ordered Hf0.5Zr0.5O2 in Pc, monoclinic, lanthanum–fluorine defect pair (LaHf–FO), polar orthorhombic phase, Hf and Zr in alternate (001) planes, charge -1, spin 1/2, on the O site with 1 Hf and 2 Zr at a mean 2.11 Å, about C1 symmetry, nucleus: Zr with 6 O at 2.10 to 2.40 Å and 1 F at 2.16 Å, with the most spin
functional: DD-PBE0 on HSE06 geometries
remark: hardly checked against measurements for such a metal; the orbital term is left out, and may be large; the isotropic part lacks core polarization
axial ⁹¹Zr hyperfine coupling b (A∥ = a + 2b): -13.3 MHz

monoclinic ZrO2 in P21/c, Ru on Zr's site, charge +1, spin 3/2, about C1 symmetry, nucleus: Zr with 7 O at 2.04 to 2.25 Å, 3.2 Å from the atom with the most spin
functional: DD-PBE0 on HSE06 geometries
remark: hardly checked against measurements for such a metal; the isotropic part lacks core polarization
axial ⁹¹Zr hyperfine coupling b (A∥ = a + 2b): -1.00 MHz